Compound; Space group; Theory; Density of states at the Fermi level [per eV per atom]
BaSn3Sb2 (barium tin antimonide); C2/m, monoclinic; r2SCAN+rVV10; 0.38
YZr3N4 (yttrium zirconium nitride); Cmmm, orthorhombic; DFT (r2SCAN); 0.29
HfMn10Si2 (hafnium manganese silicide); Cmcm, orthorhombic; DFT (r2SCAN); 0.58
V4InC3; P63/mmc; DFT (r2SCAN); 0.39
La5In2Te2 (lanthanum indium telluride); Cmce, orthorhombic; r2SCAN+rVV10; 0.72
intermetallic LaAu2Sn2; P4/nmm, tetragonal; DFT (r2SCAN); 0.40
SbSe2; R-3m; r2SCAN+rVV10; 0.63
Hg3PF6; P-31m, trigonal; DFT (r2SCAN); 0.086
intermetallic Ag2Au4Ga; Cmmm, orthorhombic; DFT (r2SCAN); 0.28
intermetallic SrCu2Au3; P6/mmm, hexagonal; DFT (r2SCAN); 0.45
V3AuC2; P63/mmc; DFT (r2SCAN); 0.82
Ca4Zn3Ga; R-3m; DFT (r2SCAN); 0.65
intermetallic TiPt2Au; Pmmn, orthorhombic; DFT (r2SCAN); 0.39
intermetallic NbMn4In; F-43m, cubic; DFT (r2SCAN); 0.87
intermetallic Mg5Au2In4; Pbam, orthorhombic; DFT (r2SCAN); 0.33
intermetallic La2Mg5; Ibam, orthorhombic; DFT (r2SCAN); 0.49
Y3RhPt2ZnIn2; Amm2; DFT (r2SCAN); 0.68
ScMg2Ag; Cmcm; DFT (r2SCAN); 0.67
ZrTi2Ni3PdAs4; Pm, monoclinic; DFT (r2SCAN); 0.21
Sn3As (tin arsenide); Pmm2, orthorhombic; r2SCAN+rVV10; 0.39
Sr3IrZn; Pmmn; DFT (r2SCAN); 0.57
γ-TiAl; -; DFT (r2SCAN); 0.76
Ti3RuO8 (titanium ruthenium oxide); Immm, orthorhombic; DFT (r2SCAN); 0.049
intermetallic ScMg2Pd2Ga; Pmc21, orthorhombic; DFT (r2SCAN); 0.45